Calculated properties

Crystal & Space group & Theory & Remark & Formation energy [eV/atom] \\
\hline
ZrHfSiP & #160 & HSE06 & doubtful: it includes the strain energy of another functional's geometry & -0.98 \\
PbCd$_{3}$S$_{3}$Te & #156 & PBEsol & - & -0.45 \\
InBPSb & #25 & PBEsol & - & 0.04 \\
Nb$_{2}$Ta$_{3}$HfC$_{6}$ & #156 & r2SCAN & - & -0.80 \\